Computed values

crystal  space group  theory  result
SiCl4 (tetrachlorosilane)  P21/c  r2SCAN+D4  average volume per atom 28 A^3/atom
Mn(HCO3)2 (manganous bicarbonate)  C2/c  r2SCAN+U+rVV10  enthalpy of formation -1.5 eV per atom